hydroxylated α-cristobalite SiO2(101) surface with a single-silanol density of 4.9 OH/nm², etch step (*O)2SiF2 + HCl(g) → (*O)SiClF2 + *OH (HCl breaking the Si-O back bond; once the site has reacted with 1 HF), A = 1.63 nm² per surface cell
functional: ωB97M-V//r2SCAN+rVV10 with a CCSD(T) cluster correction
remark: r2SCAN+rVV10 missed its lab check on barriers
energy barrier from the adsorbed state: 1.84 eV
transition-state energy relative to the separated reactants: 1.40 eV
Ea,rev: 1.09 eV